Simulation summary

compound; system; functional; remark; result
aqueous cleavage of the Ge-Ge bond of GeH2-Ge on an edge of a ten-atom cage cut from germanium and capped with H, as on a (100) face (a cluster model of germanium) by F⁻; 3 further explicit waters, etchant at 1 mol/L, direct path with no adduct; LC-ωPBE-D3(BJ)/SMD//B3LYP-D4; "this method missed its lab check; no saddle was found, so a constrained structure stands in for it"; "free energy of TS1 (forming Ge-F, breaking Ge-Ge) relative to isolated reactants at 25 °C 168.6 kJ mol⁻¹; relative free energy of TS2 at 25 °C (Ge-O bond formation, separated reactants taken as zero) 165.9 kJ mol⁻¹"
cleavage of the Sn–O bond by H3PO4 in water for the Sn(OH)3-OSn(OH)3 cluster model of SnO2; 3 further explicit waters, etchant at 1 mol/L, a path on which the metal first binds the new group; PBE0-D3(BJ)/SMD//B3LYP-D4; "this method missed its lab check; the vibrations don't confirm a saddle; includes the metal's uptake of water; the metal may hold too few waters; forms with a further bridge, which can be much lower, were left out"; free energy of TS1 (Sn–O formation with H transfer) relative to the isolated reactants at 25 °C -58.1 kJ mol⁻¹
the aqueous cleavage of the Si-O bond of SiF3-OSi(OH)3 (a cluster model of SiO2) by acid hydrolysis with H3O⁺; 6 further explicit waters, etchant at 1 mol/L, associative path; PBE0-D3(BJ)/SMD//B3LYP-D4; "this method missed its lab check; no saddle was found, so a constrained structure stands in for it; probably too high, as the hydronium must stay beside the bond"; free energy of TS1 (Si–O formation with H transfer) relative to the isolated reactants at 25 °C 33.0 kJ mol⁻¹
Si(NHSiH3)(NH2)2-NH2 + H3O⁺ acid hydrolysis reaction in water (Si–N cleavage, silicon nitride cluster model); 3 further explicit waters, etchant at 1 mol/L, associative path; LC-ωPBE-D3(BJ)/SMD//B3LYP-D4; this method missed its lab check; "relative Gibbs energy of TS1 (Si-O formation, 25 °C, separated reactants taken as zero) -8.8 kJ mol⁻¹; relative free energy ΔG of the adduct IM1 at 25 °C (separated reactants taken as zero) -22.9 kJ mol⁻¹; Gibbs free energy change from the separated reactants to the second intermediate, an adduct, at 25 °C -11.9 kJ mol⁻¹; G(INT3, adduct) − G(separated reactants) at 25 °C -2.7 kJ mol⁻¹; Gibbs free energy of the fourth intermediate (adduct) relative to the separated reactants at 25 °C -77.3 kJ mol⁻¹"